Within vdW-DF2, CSi3 [P-3m1] is found to have a wavenumber of the lowest-lying optical phonon at the Brillouin zone centre (negative if imaginary) of 100.3 cm^-1.

Within PBEsol, Al8CuRhW2 [P312] is found to have a wavenumber of the lowest-lying optical phonon at the Brillouin zone centre (negative if imaginary) of 96.10 cm^-1, a phonon-limited basal-plane resistivity at room temperature of 92.23 uOhm cm, a c-axis resistivity due to electron-phonon scattering at room temperature of 95.93 uOhm cm, an electron-phonon interaction constant lambda of 0.583 and an electron MFP at room temperature of 3.980 nm.

AlAs4B3 [R3m] (10 GPa) was studied in r²SCAN, where its length of lattice vector a equals 3.428 Å, its cell parameter along the c axis equals 34.59 Å, its mass density equals 5.082 g/cm³ and its ⟨d_NN⟩ equals 2.066 Å.

AlAsIn2Sb2 [P3m1] (+2% biaxial (0001) strain at constant perpendicular cell length) was studied in r²SCAN, where its strain energy per atom equals 8.987 meV/atom and its mean in-plane stress (negative in compression) equals 2.221 GPa.

Within PBEsol, CdIn2La3Mg3Sc3 [Imm2] is found to have a calculated bandgap energy of 0.00 eV.

CuTiW [I4mm] was studied in HSE06, where its density of states within about 0.2 eV of the Fermi energy equals 0.670 states/eV per atom and its average Fermi velocity equals 3.697 10⁵ m/s.

Within MACE-MPA-0 (machine-learned potential), Cs2Ag2SiC3 [Pmm2] is found to have a formation enthalpy of 0.50 eV atom⁻¹.

Within PBEsol, CdHfN2 [P3m1] is found to have a wavenumber of the lowest-lying optical phonon at the Brillouin zone centre (negative if imaginary) of 61.78 cm^-1.